{"formula": "MnNiTe2", "sg": "R-3m, no. 166", "xc": "DFT-PBEsol", "N(E) within ~0.2 eV of EF [states/eV per atom]": 0.530, "Fermi-surface average of vF [10⁵ m/s]": 4.508, "DOS spin polarization near EF [%]": 14.30, "maximum atom-resolved spin moment [μB]": 3.597}
{"formula": "rocksalt ZrAs", "case": "+1.5% biaxial strain in the (001) plane", "xc": "DFT-PBEsol", "N(E) within ~0.2 eV of EF [states/eV per atom]": 0.514, "Fermi-surface average of vF [10⁵ m/s]": 7.151, "avg. in-plane stress (+ = tension) [GPa]": 4.634}